Simulation summary

## monoclinic C2Br4S2 (P2_1/c)
HSE06+D3(BJ) results
formation enthalpy: 0.10 eV/atom

## cubic Sc6Ga2O (Fm-3m)
PBEsol results
formation enthalpy: -1.03 eV/atom

## rhombohedral LiAgTeBr6 (R3)
rVV10 results
formation enthalpy: -0.89 eV/atom

## monoclinic ordered Cd0.25Zn0.75Se0.5Te0.5 (Pm)
PET-OMat-S (machine-learned potential) results
formation enthalpy: -0.56 eV/atom

## Mg2Zn3STe4 (R3m)
r²SCAN results
formation enthalpy: -0.77 eV/atom

## hexagonal Ti4SbN2S (P-6m2)
MACE-MPA-0 (machine-learned potential) results
formation enthalpy: -1.35 eV/atom

## HfZr5N6 (P-6m2)
r²SCAN-L results
formation enthalpy: -1.85 eV/atom

## orthorhombic CoPtB2 (Amm2)
HSE06 results
formation enthalpy: 0.02 eV/atom

## tetragonal YCr2SiP (I4mm)
r²SCAN+rVV10 results
remark: not the ground state
formation enthalpy: -0.66 eV/atom

## orthorhombic ordered Hf0.5Ti0.5Nb4 (Cmmm)
HSE06 results
formation enthalpy: 0.06 eV/atom

## rhombohedral Ca2Pd3Au (R-3m)
LDA results
formation enthalpy: -0.75 eV/atom

## tetragonal ordered In0.5Al0.25Ga0.25Se (I-42m)
LDA results
formation enthalpy: -0.57 eV/atom